DFT results

[HSE06] wurtzite gallium mononitride, Ti interstitial, charge +3, spin 1/2, about Cs symmetry, nucleus: Ga with 4 N at 1.93 to 2.05 Å, 4.2 Å from the atom with the most spin, mean of 2 alike: quadrupole coupling eQVzz/h of ⁶⁹Ga = 27.0 MHz, field-gradient asymmetry η = 0.13, net spin on the atom (in its Voronoi cell) = 0.000 electrons, net p spin on the atom (in its PAW sphere) = -0.001 electrons